Simulation summary

We ran r2SCAN meta-GGA on hafnium chromium boride (HfCrB₂) (Amm2, orthorhombic) and found that its abs. cross section per particle volume (small sphere in water, 400–700 nm) is 13 μm²/μm³ and its abs. cross section per particle volume (small sphere in water, 700–1350 nm) is 3.4 μm²/μm³. When lanthanum scandium telluride (LaSc₂Te₄) (Cmcm, orthorhombic) is calculated with r2SCAN+rVV10, the abs. cross section per particle volume (small sphere in water, 400–700 nm) is 6.9 μm²/μm³ and the abs. cross section per particle volume (small sphere in water, 700–1350 nm) is 4.5 μm²/μm³. When scandium gold germanide (Sc₄Au₃Ge) (R3̄m, rhombohedral) is calculated with r2SCAN meta-GGA, the abs. cross section per particle volume (small sphere in water, 400–700 nm) is 16 μm²/μm³ and the abs. cross section per particle volume (small sphere in water, 700–1350 nm) is 10 μm²/μm³. When intermetallic Ni₅RhZn₆ (Cmmm, orthorhombic) is calculated with r2SCAN meta-GGA, the abs. cross section per particle volume (small sphere in water, 400–700 nm) is 25 μm²/μm³ and the abs. cross section per particle volume (small sphere in water, 700–1350 nm) is 5.5 μm²/μm³.